First-principles data

## ZnEt2 adsorbed on Ge(111), with one Cl on each top Ge atom, intact molecule, surface coverage 0.80 nm^-2
r²SCAN+rVV10 results
remark: at best metastable, as a reacted form is lower in r2SCAN+rVV10
shortest nonbonded distance from adsorbate Zn to surface Cl: 3.13 Å